Simulation summary

Calculations on substitutional Sn on the Al site at a pure-screw threading dislocation (b = c) in hexagonal AlN (aluminium nitride) in P63mc (b = [0001], u = [0001], lowest-energy core of those found, linear defect density 1/(10.0 Å)) with HSE06 on r2SCAN geometries (remark: not checked against measurements) yield a lowest-formation-energy charge state in the dislocation core, EF at midgap of 1 e, a lowest-formation-energy charge state in the bulk crystal, EF at midgap of 1 e, an ε(+1/-1) − E_VBM,bulk at the core of 2.95 eV, an ε(-1/-2) − E_VBM,bulk at the core of 3.89 eV and an ε(+1/-1) − E_VBM in the bulk of 4.50 eV. With DFT-r2SCAN, we obtain for an added Ge atom in a-ZrO2 (Fermi energy at midgap) (remark: not checked against measurements; a learned potential made the glass) a lowest-energy charge state of 4 e. With DD-PBE0 on r2SCAN geometries, we obtain for an added La atom in a-ZrSiO4 (Fermi energy at midgap) (remark: not checked against measurements; a learned potential made the glass) a lowest-energy charge state of 3 e. Calculations on substitutional In on the Al site at the As-core 30° Shockley partial in cubic AlAs (aluminium arsenide) in F-43m (Burgers vector 1/6⟨112⟩, line along ⟨110⟩, glide plane (111), core structure: glide set, with its core atoms paired along the line, one defect per 16.1 Å of line) with HSE06 on r2SCAN geometries (remark: not checked against measurements) yield a lowest-formation-energy charge state in the dislocation core, EF at midgap of 0.00 e and a lowest-formation-energy charge state in the bulk crystal, EF at midgap of 0.00 e.